{"compound": "bare tetragonal SrTiO3(001), SrO-ended", "system": "ordered monolayer of the amine C12H27N (R-NH2 → RNH2*, R = dodecyl), molecular coverage 4.95 nm⁻², 3 per periodic cell", "method": "rev-vdW-DF2", "remark": "not checked against measurements", "reaction energy per molecule (from the uncoated surface and the gas, negative if favourable) [eV]": -1.66, "reaction energy per area (from the uncoated surface and the gas, negative if favourable) [eV/nm²]": -8.2}
{"compound": "clean hexagonal La₂O₃(0001)", "system": "ordered monolayer of the carboxylic acid C19H38O2 (R-COOH → RCOO* + H*, R = octadecyl, H* on a surface anion), molecular coverage 3.74 nm⁻², 2 per periodic cell", "method": "rev-vdW-DF2", "remark": "not checked against measurements; includes a rearrangement of the surface", "reaction energy per molecule (from the uncoated surface and the gas, negative if favourable) [eV]": -3.39, "reaction energy per area (from the uncoated surface and the gas, negative if favourable) [eV/nm²]": -12.7}
{"compound": "bare w-ZnO(101̄0)", "system": "ordered monolayer of the carboxylic acid C7H5F9O2 (R-COOH → RCOO* + H*, R = 1H,1H,2H,2H-perfluorohexyl, H* on a surface anion), molecular coverage 1.99 nm⁻², 1 per periodic cell", "method": "BEEF-vdW on rev-vdW-DF2 geometries", "remark": "not checked against measurements", "reaction energy per molecule (from the uncoated surface and the gas, negative if favourable) [eV]": -2.74}
{"compound": "pristine NiAl(110)", "system": "ordered monolayer of the carboxylic acid C11H5F17O2 (R-COOH → RCOO* + ½ H2, R = 1H,1H,2H,2H-perfluorodecyl), molecular coverage 2.89 nm⁻², 1 per periodic cell", "method": "optB88-vdW on rev-vdW-DF2 geometries", "remark": "not checked against measurements", "reaction energy per molecule (from the uncoated surface and the gas, negative if favourable) [eV]": -2.80}